First-principles data

Q: What does LAK on r²SCAN geometries give for an O atom (bonded to 1 In, 1 Ga and 2 Zn; 2.88 Å from the defect) at an O vacancy holding one H (charge -1; as H on metal; the missing O was bonded to 3 In and 1 Zn; nearest metals In at 2.1 Å, In at 2.1 Å, In at 2.4 Å, Zn at 2.4 Å and Zn at 3.0 Å) in InGaZnO4 in the amorphous state (remark: such values missed their lab check; a learned potential made the glass; it may ionize in a larger cell; metals trap two of the electrons, and in HSE06 such forms are almost never as stable as charge +1)?
A: The NQCC C_Q for ¹⁷O is 3.30 MHz.

Q: What does HSE06 give for substitutional Ga on the Si site next to substitutional Mg on the Si site in 4H-SiC (4H polytype, charge 0, spin 3/2, on the hexagonal site of Si and the quasi-cubic site of Si, about Cs symmetry, nucleus: Mg with 4 C at 2.08 to 2.17 Å, part of the defect, 2.08 Å from the atom with the most spin) (remark: the isotropic part lacks core polarization)?
A: The A_iso(²⁵Mg) is 9.36 MHz and the b(²⁵Mg) = (A∥ − a)/2 is 0.51 MHz.

Task: estimate the HSE06 on r²SCAN geometries result for a Zn atom (bonded to 4 O; 3.28 Å from the defect) at interstitial H (charge -1; as a hydroxyl; nearest metals Zn at 2.2 Å, Zn at 2.4 Å, Zn at 2.5 Å, In at 2.7 Å and In at 2.7 Å) in amorphous indium zinc oxide with an atomic In:Zn ratio of 1:2 (remark: such values missed their lab check; a learned potential made the glass; metals trap two of the electrons, and in HSE06 such forms are almost never as stable as charge +1; includes a lasting rearrangement of the glass).
Answer: C_Q(⁶⁷Zn) -14.6 MHz

Task: estimate the RPBE on r²SCAN geometries result for a vanadium interstitial defect in Ti2CN [I4_1/amd, #141] (an ordered alloy) (remark: not checked against measurements).
Answer: solution energy of V relative to bulk V 6.99 eV

Q: What does r²SCAN+rVV10 give for the etch step (*Si)(*SiH)2Si• + NF3(g) → (*Si)(*SiH)2SiF + NF2(g) (the dangling bond taking F from NF3) on H-covered Si(110) with one adatom bound to each topmost Si (1.25 nm² cell) (remark: not checked against measurements)?
A: The E_ads = E(surface + reactant) − E(surface) − E(reactant) is -0.14 eV, the reaction energy ΔEr (free reactants → free products) is -3.24 eV, the adsorbed product complex energy with respect to the isolated reactants is -3.38 eV and the desorption energy E_des of the volatile product is 0.14 eV.

Q: What does PBEsol on HSE06 geometries give for substitutional B on the Ga site next to substitutional Zn on the Ga site in wurtzite GaN [P6_3mc, #186] (charge 0, spin 1/2, about C1 symmetry, nucleus: Ga with 4 N at 1.92 to 1.94 Å, 1.94 Å from the atom with the most spin)?
A: The ⁶⁹Ga quadrupolar coupling constant CQ is 8.65 MHz and the net unpaired spin inside the atomic Voronoi polyhedron is 0.001 electrons.

Task: estimate the r²SCAN on HSE06 geometries result for substitutional Hf on the Si site next to a Cu interstitial defect in alpha-quartz SiO2 (charge 0, spin 1/2, about C1 symmetry, nucleus: O with 1 Si at 1.59 Å and 1 Hf at 1.98 Å, 2.64 Å from the atom with the most spin) (remark: this charge is never the stable one; in a test radical the isotropic part was over 25% off the all-electron value).
Answer: a_iso(¹⁷O) -44.7 MHz and anisotropic ¹⁷O hyperfine coupling constant b (A∥ = a + 2b) -14.2 MHz

Q: What does rev-vdW-DF2 give for atomic I adsorbed on Ru/Si-terminated CsCl-type RuSi(110) precovered with 2.1 tmm per nm² (0.97 nm² cell, tmm: trimethylenemethane)?
A: The shortest I–Ru bond length between adsorbate and surface is 2.78 Å.